Al/Nb co-substituted Pca2₁ ZrO₂ (Al on 12.5% of cation sites, Nb on 12.5% of cation sites), fully relaxed Zr₂₄Al₄Nb₄O₆₄ supercell, one special quasi-random structure / DFT-LDA (remark: not checked against measurements) / average ion-clamped dielectric constant ε∞: 5.50
clean Ru(0001), one impact of a neutral 25 eV H atom, 0° off normal, aimed 0.1 Å from the uppermost Ru, initial line of flight 0.10 Å from top Ru and 1.48 Å from Ru at depth 2.0 Å, T_sub = 0 K, depth w.r.t. the uppermost host atom (+ below, − above) / r2SCAN molecular dynamics (remark: the pseudopotentials make the closest collision's repulsion too high; one trajectory, not a mean; leaves out the loss to the electrons, which may be larger) / potential energy gained by the system at time 0.1 fs: -0.38 eV / potential energy gained by the system at time 1 fs: -1.65 eV / potential energy gained by the system at time 1.9 fs: -2.53 eV / potential energy gained by the system at time 2.8 fs: 8.84 eV / potential energy gained by the system at time 3.3 fs: 24.67 eV / potential energy gained by the system at time 4.4 fs: -1.15 eV
NbNiSi [Pnma], crystal structure from r2SCAN, cell edges b, a, c in order of increasing length / LAK / specific Sharvin conductance, (001) plane: 0.405 ×10¹⁵ S/m² / specific Sharvin conductance, (100) plane: 0.497 ×10¹⁵ S/m² / specific Sharvin conductance, (010) plane: 0.337 ×10¹⁵ S/m² / specific Sharvin conductance, (110) plane: 0.372 ×10¹⁵ S/m² / specific Sharvin conductance, (101) plane: 0.458 ×10¹⁵ S/m² / specific Sharvin conductance, (011) plane: 0.359 ×10¹⁵ S/m²
C2* on Al-terminated RuAl(100) / rev-vdW-DF2 / q_ads (Bader): -1.89 e / work function change upon adsorption at one adsorbate per 1.07 nm²: 0.36 eV / wavenumber of the stiffest harmonic adsorbate mode: 1699 cm⁻¹
a free-standing (001) film of 6 cation layers cut from polar orthorhombic (Pca21) ZrO2, polar axis c, with 1 × (Cl⁻ added on the positive face and H⁺ added on the negative face) per 27 Å² cell / HSE06 on r2SCAN+rVV10 geometries (remark: not checked against measurements; rough, as the bare film leaves this phase) / E_ads per charge pair put on the faces of the bare film by taking up HCl (negative if favourable): -1.348 eV
addition channel of the gas-phase OsO₄ + NH₃ reaction leading to OsO₂(NH₂O)(OH) / ωB97M-V//ωB97X-D3(BJ) / Eckart tunneling coefficient of the highest-lying transition state at 100 °C: 1.6 / Eckart tunneling coefficient of the highest-lying transition state at 200 °C: 1.3 / Eckart tunneling coefficient of the highest-lying transition state at 300 °C: 1.2 / Eckart tunneling coefficient of the highest-lying transition state at 400 °C: 1.2
polar orthorhombic (Pca21) Hf0.5Zr0.5O2 with uncompensated vacancies on 1.56% of the O sites, (111) film at -2% biaxial strain, one quasi-random Hf16Zr16O63 cell, single domain, axis 1 the long one and 3 along the polarization as counted from fluorite / DFT-LDA (remark: not checked against measurements) / effective piezoelectric coefficient d33,f of a clamped film along the film normal: -3.34 pm/V
interstitial F at the coincidence interface of Si-terminated CoSi2(111) with two sheets of graphene, most stable site, one solute atom per 1.10 nm², matched at 3:7 surface cells, rotated by 10.9°, graphene strained by 0.1% and 0.1% / r2SCAN+rVV10 (remark: an idealized interface, with no sites tried inside the graphene) / nearest Si neighbour distance from the F solute: 1.67 Å / nearest Co neighbour distance from the F solute: 2.11 Å / q_Bader of the F solute: -0.88 e / fluorine solute atomic volume from Voronoi analysis: 16.9 Å³
fluorine-terminated m-HfO₂(1̄11) with a F surface density of 18.3 nm⁻², ligand transfer F* + SiCl2(CH3)2 → Cl* + SiFCl(CH3)2, which hands Cl to a top Hf atom (originally bonded to 5 F and 3 O), 1.31 nm² slab cell / transition-state theory on HSE06-D3(BJ)//r2SCAN+rVV10 (remark: r2SCAN+rVV10 missed its lab check on barriers; a lower path may exist; the starting site has a lower form; the surface is metastable, as it has a lower form) / base-10 logarithm of the forward rate per unoccupied site in s⁻¹, from the gas at 1 Torr, 150 °C: -9.4 / base-10 logarithm of the forward rate per unoccupied site in s⁻¹, from the gas at 1 Torr, 250 °C: -7.6 / base-10 logarithm of the forward rate per unoccupied site in s⁻¹, from the gas at 1 Torr, 350 °C: -6.3 / base-10 logarithm of the forward rate constant in s⁻¹ at 150 °C, with the adsorbed state as the initial state: -5.3 / base-10 logarithm of the forward rate constant in s⁻¹ at 250 °C, with the adsorbed state as the initial state: -2.1 / base-10 logarithm of the forward rate constant in s⁻¹ at 350 °C, with the adsorbed state as the initial state: 0.1
In adatom on freestanding N-doped divacancy graphene with 4 N atoms substituted at the vacancy edge, as adsorbed / r2SCAN+rVV10 / Bader partial charge of indium: 0.94 e / r_min(In–N): 2.31 Å
clean TiN(100), HfCl4 adsorbed on a full inhibitor layer of butanal (bound by butanal → C4H7O* + ½ H2; 5.6 per nm²), less one molecule per cell,, 1.78 nm² supercell, gas pressure 10 Pa / transition-state theory on rev-vdW-DF2//r2SCAN+rVV10 (remark: not checked against measurements; it binds more strongly between the inhibitors; with estimated vibrations) / log10 of the equilibrium fractional coverage of the molecular (non-dissociated) precursor state at 250 °C, ignoring its reactions: -10.9
wurtzite AlN [P63mc], C on N's site / HSE (remark: a further charge may be stable; not checked against measurements) / lowest stable charge state q: -1 e
clean Cu(111), reaction [C4H9S]* + AlMe3 → Me* + [C4H9S]AlMe2 (AlMe3 = trimethylaluminium) at a full inhibitor layer of butanethiol (bound by BuSH → C4H9S* + ½ H2; 6.1 per nm²), 1.48 nm² supercell, gas pressure 10 Pa / transition-state theory on rev-vdW-DF2//r2SCAN+rVV10 (remark: not checked against measurements; a higher saddle may lie on the way; from a constrained structure, not a true saddle; with estimated vibrations) / Ea(from adsorbed state, 250 °C) in the Arrhenius rate law: 2.79 eV / base-10 logarithm of the unimolecular rate constant from the adsorbed state in s⁻¹ at 250 °C: -15.5 / log10 of the reaction probability per surface collision at 250 °C: -29.5
gaseous FeCl2(CO)⁺, sextet, cation of: carbonyldichloroiron / ωB97M-V//ωB97X-D3(BJ) / electronic energy gap (quartet minus sextet): 0.54 eV
SnO2 (P42/mnm) with Zr on 6.25% of the Sn sites (1.7×10²¹ cm⁻³), periodic array of neutral dopants, at the undoped r2SCAN lattice, no spin-orbit coupling / r²SCAN (remark: not checked against measurements) / v_doped/v_undoped (conduction band velocity, supercell folding corrected, at the filling level for one electron per dopant): 0.98 / conduction-band unfolding weight at the nominal Fermi energy for one electron per impurity: 92 % / Zr contribution to the conduction band at the energy reached by filling it with one electron per dopant: 1.0 % / projected weight of the undoped conduction band on the atom to be replaced, at the level one electron per dopant would reach: 3.2 %
Ar–Mn pair (neutral atoms, isolated), lowest-energy electronic solution found, vs. two non-interacting atoms / scalar-relativistic MP2 (remark: not checked against measurements) / V(r = 2 Å): 2.434 eV / V(r = 2.2 Å): 1.426 eV / V(r = 2.4 Å): 0.872 eV / V(r = 2.6 Å): 0.540 eV / V(r = 2.8 Å): 0.330 eV / V(r = 3 Å): 0.194 eV